According to r2SCAN meta-GGA, EuAl2Ga2 [I4/mmm] has a density of states within about 0.4 eV of the Fermi level of 0.588 states/eV per atom, a spin polarisation near the Fermi level of 51.57 % and a largest spin moment on one atom of 6.515 μB.

According to DFT (PBE), Ti$_2$NbVN$_4$ [Pmmm] has a density of states within about 0.4 eV of the Fermi level of 0.597 states/eV per atom.

At the r2SCAN meta-GGA level, TiGeSi [Fdd2] shows a density of states within about 0.4 eV of the Fermi level of 0.331 states/eV per atom.

At the DFT (PBEsol) level, the neutral scandium self-interstitial in scandium monotelluride (ScTe) [P6$_3$/mmc] (32-atom supercell) shows a density of states within about 0.4 eV of the Fermi level of 0.705 states/eV per atom.

According to r2SCAN meta-GGA, Hf5CP2N2 [Cm] has a density of states within about 0.4 eV of the Fermi level of 0.302 states/eV per atom and an energy of mixing from Hf5CN4 and Hf5CP4 in the I4/m structure of 207.4 meV/atom.

According to DFT-LDA, the neutral titanium vacancy (site 2 of 2) in ordered Hf$_{0.2}$Ti$_{0.8}$N [C2/m] (30-atom supercell) has a density of states within about 0.4 eV of the Fermi level of 0.329 states/eV per atom.

At the DFT (PBEsol) level, ordered ThSi$_{0.5}$Ge$_{0.5}$ [Pmc2$_1$] shows a density of states within about 0.4 eV of the Fermi level of 0.694 states/eV per atom.

At the DFT (PBEsol) level, a molybdenum substitutional on tantalum (site 2 of 2) in ordered Ta$_{0.75}$Nb$_{0.25}$C [Cmmm] (1-in-12 replacement) shows a density of states within about 0.4 eV of the Fermi level of 0.333 states/eV per atom.

At the DFT (PBEsol) level, BaSrNb2O6 [P4/mmm] shows a density of states within about 0.4 eV of the Fermi level of 0.247 states/eV per atom.

According to LAK, ordered Ta$_3$Sn$_{0.5}$Si$_{0.5}$ [Pm-3] has a density of states within about 0.4 eV of the Fermi level of 0.872 states/eV per atom.

At the DFT (PBE) level, ordered PdSi$_{0.75}$Ge$_{0.25}$ [Pm] shows a density of states within about 0.4 eV of the Fermi level of 0.263 states/eV per atom.

According to DFT-LDA, Mo2Pt2SSe4Te3 [Pm] has a density of states within about 0.4 eV of the Fermi level of 0.494 states/eV per atom.

At the DFT (PBEsol) level, a niobium substitutional on zirconium (site 2 of 3) in HfZr$_2$N$_3$ [P-3m1] (25% Nb doping) shows a density of states within about 0.4 eV of the Fermi level of 0.329 states/eV per atom.

According to DFT (PBEsol), a niobium substitutional on hafnium (4-fold site) in Hf$_3$Ge$_2$ [P4/mbm] (1-in-18 replacement) has a density of states within about 0.4 eV of the Fermi level of 0.607 states/eV per atom.

At the optB86b-vdW level, ordered Sn$_{0.375}$Si$_{0.125}$Ge$_{0.5}$ [R3] shows a density of states within about 0.4 eV of the Fermi level of 0.319 states/eV per atom.

At the PBE+D3(BJ) level, I substituting for Te in PtSTe [P3m1] (1 in 9) shows a density of states within about 0.4 eV of the Fermi level of 0.317 states/eV per atom.

According to r²SCAN+D3(BJ), the neutral selenium vacancy in TiMoS$_2$Se$_2$ [P-6m2] (24-atom supercell) (remark: doubtful) has a density of states within about 0.4 eV of the Fermi level of 0.359 states/eV per atom.

At the GFN1-xTB (tight binding) level, a tantalum substitutional on niobium in NbWS$_4$ [P-6m2] (11.1% Ta doping) shows a density of states within about 0.4 eV of the Fermi level of 0.477 states/eV per atom.

At the DFT (PBE) level, a tellurium substitutional on arsenic in Ga$_2$NAs [R3m] (14.3% Te doping) shows a density of states within about 0.4 eV of the Fermi level of 0.146 states/eV per atom.

At the DFT (PBE) level, Si$_2$CGe [Cm] shows a density of states within about 0.4 eV of the Fermi level of 0.121 states/eV per atom.

At the r2SCAN meta-GGA level, Pt substituting for Cu (next to 4 Al and 4 Cu) in D03 Cu3Al [Fm-3m] (1 in 24) (remark: doubtful: the k-mesh, or the interpolation on it, may be too coarse) shows a density of states within about 0.4 eV of the Fermi level of 0.260 states/eV per atom.

At the r2SCAN meta-GGA level, LaCoSi [P4/nmm] shows a density of states within about 0.4 eV of the Fermi level of 0.507 states/eV per atom, a spin polarisation near the Fermi level of 28.17 % and a largest spin moment on one atom of 0.541 μB.

At the r2SCAN meta-GGA level, MgAg2La [Fm-3m] shows a density of states within about 0.4 eV of the Fermi level of 0.706 states/eV per atom.

According to r²SCAN+SOC, an arsenic substitutional on tin (next to 1 Si and 3 Sn) in SnSi$_2$ [C2/m] (25% As doping) has a density of states within about 0.4 eV of the Fermi level of 0.240 states/eV per atom.

According to DFT (PBEsol), a hafnium substitutional on zirconium (next to 6 C) in Zr$_2$CN [P4/mmm] (4.17% Hf doping) has a density of states within about 0.4 eV of the Fermi level of 0.263 states/eV per atom.

At the DFT (PBEsol) level, a zinc substitutional on iron (12-fold site) in diiron arsenide (Fe$_2$As) [P4/nmm] (1-in-16 replacement) shows a density of states within about 0.4 eV of the Fermi level of 1.021 states/eV per atom, a spin polarisation near the Fermi level of -46.60 %, a net spin moment of the cell of 22.19 μB and a largest spin moment on one atom of 1.973 μB.

According to r²SCAN+D3(BJ), an antimony substitutional on titanium in TiMoS$_4$ [P-6m2] (1-in-4 replacement) has a density of states within about 0.4 eV of the Fermi level of 0.199 states/eV per atom.

At the DFT (PBEsol) level, TiFeCo$_2$ [Fm-3m] (remark: doubtful) shows a density of states within about 0.4 eV of the Fermi level of 1.016 states/eV per atom, a spin polarisation near the Fermi level of -24.39 %, a shear modulus (Hill average) of 73.17 GPa, a Young's modulus (Hill average) of 195.1 GPa, a Poisson's ratio (Hill average) of 0.333 and a longitudinal speed of sound in a polycrystal of 6.113 km/s.

According to DFT-LDA, α-zirconium has a density of states within about 0.4 eV of the Fermi level of 1.088 states/eV per atom.

At the DFT (PBE) level, Nb$_2$TiMoS$_8$ [Pm] shows a density of states within about 0.4 eV of the Fermi level of 0.593 states/eV per atom.

According to r2SCAN meta-GGA, Mo$_3$CrN$_4$ [P-6m2] has a density of states within about 0.4 eV of the Fermi level of 0.533 states/eV per atom.

At the DFT (PBEsol) level, ordered Sn$_{0.5}$Si$_{0.5}$ [I-4m2] shows a density of states within about 0.4 eV of the Fermi level of 0.142 states/eV per atom.